DFT results

HSE06 run on Cl2F4KRbTi in Cm finished: mean atomic volume = 21 Å^3/atom
r²SCAN run on O6SbScZn2 in R3, uniaxial strain ε = +2.4% along [0001] finished: cell parameter a = 5.199 Å, c = 14.38 Å, density = 5.825 g/cm^3, average nearest-neighbor distance = 1.994 Å, shortest Sc nearest-neighbour distance = 2.070 Å, longest Sc bond length in the first coordination shell = 2.174 Å
HSE06 run on AlCoRu in Cmcm, (001) plane strained biaxially by -0.8% finished: magnetic moment per atom = 0.9 Bohr magnetons per atom
PBEsol run on AsBPSb in Pmm2 finished: mean atomic volume = 21 Å^3/atom
LDA run on nitrogen dioxide in Im-3, at 4 GPa finished: minimum optical phonon frequency ω_min at the Γ point (imaginary modes negative) = 97.86 cm^-1
HSE06 run on CGe3Si3Sn in Amm2 finished: theoretical band gap = 0.0 eV
r2SCAN+D3(BJ) run on SSeSi in Ima2 finished: energy per atom referenced to the C2/m structure = 3.29 meV atom⁻¹
r2SCAN+D3(BJ) run on Cl4Li2Mg in Cmmm finished: one-third of the trace of the high-frequency dielectric tensor = 2.790, orientationally averaged refractive index in the long-wavelength limit = 1.670
optB88-vdW run on BaCa2LaIr in P4/mmm (remark: doubtful: it includes the strain energy of another functional's geometry) finished: heat of formation = -0.3 eV per atom
vdW-DF2 run on CaCs2F6Na in Fm-3m, at 6 GPa finished: minimum optical phonon frequency ω_min at the Γ point (imaginary modes negative) = 78.13 cm^-1
GAM run on Na2Tl3Br5 in C2/m finished: mean atomic volume = 36 Å^3/atom
HSE06 run on ZrPtPd2 in P4/mmm finished: average DOS within approximately ±0.2 eV of the Fermi level = 0.192 states/eV per atom, average Fermi velocity = 3.869 10⁵ m/s, G_VRH = 96.07 GPa, aggregate Young's modulus Y (VRH) = 249.2 GPa, c11 = 309.7 GPa, c12 = 167.9 GPa
r²SCAN run on ordered Nb3Te0.5Se0.5 in Pm-3 finished: heat of formation = -0.2 eV per atom
r²SCAN run on CN2Nb4 in I-4m2 finished: cell parameter a = 4.413 Å, c = 8.725 Å, density = 8.047 g/cm^3, average nearest-neighbor distance = 2.172 Å
r²SCAN run on CaCdO6Sr4 in C2/m finished: mean atomic volume = 16 Å^3/atom
PBEsol run on Mg3Zn2O5 in I4/mmm, +3.6% shear strain between [001] and [100] (remark: without LO-TO splitting) finished: top zone-centre optical mode = 608 cm^-1
r2SCAN+rVV10 run on In3P2Sb in I-4m2 finished: theoretical Eg^dir = 0.321 eV
PET-MAD-S 1.6+D3(BJ) (machine-learned potential) run on Ca3O9W2 in R-3m finished: c44 = 32.94 GPa, Poisson's ratio νH in the Hill approximation = 0.315
vdW-DF2 run on L12 Fe3Ga, (001) plane strained biaxially by +1% finished: magnetic moment per atom = 1.7 Bohr magnetons per atom
PET-OMat-S (machine-learned potential) run on NaZnSb in P63mc (remark: without LO-TO splitting) finished: top zone-centre optical mode = 181 cm^-1
r²SCAN run on InTa2 in I4/mmm, using the V2In cell parameters finished: minimum optical phonon frequency ω_min at the Γ point (imaginary modes negative) = 185.6 cm^-1
optB86b-vdW run on AgCaInSe3 in Cm (remark: doubtful: it includes the strain energy of another functional's geometry) finished: heat of formation = -0.8 eV per atom
HLE17 run on lutetium oxybromide in P4/nmm, using the LaOBr cell parameters finished: theoretical band gap = 4.8 eV
SevenNet-0 (machine-learned potential) run on TiNbCoSi2 in I-4m2, at 7.5 GPa (remark: without LO-TO splitting) finished: top zone-centre optical mode = 610 cm^-1